Task: estimate the r2SCAN+rVV10 result for Sn5In2Ru8Ta3BaCs (P-4m2).
Answer: calculated E_g 0.0 eV

Q: What does HSE06 hybrid DFT give for SrPt3O6 (Cmmm)?
A: The calculated E_g is 0.9 eV.

Task: estimate the r2SCAN meta-GGA result for Zr6In2C3Bi4 (C2/m).
Answer: calculated E_g 0.0 eV

Q: What does HSE06 hybrid DFT give for ZnCuTeI (R3m)?
A: The calculated E_g is 2.5 eV.

Q: What does r2SCAN+rVV10 give for OsGe20Te2 (P-3m1)?
A: The calculated E_g is 0.1 eV.

Task: estimate the HSE06 hybrid DFT result for cobalt gallate (CoGa2O4) (Imma).
Answer: calculated E_g 2.6 eV
As measured, CoGa2O4 (spinel, Fd-3m) has a band gap of 3.55 eV.

Task: estimate the r2SCAN meta-GGA result for Co3Pa3Sb4 (I-43d).
Answer: calculated E_g 0.6 eV

Task: estimate the DD-r2SCANH with spin-orbit coupling result for Ca3LaH9 (P-3m1).
Answer: calculated E_g 2.3 eV